DFT results

At the DFT-LDA level, Se2S7 (P1, #1) shows a mean electron effective mass of 0.88 electron masses.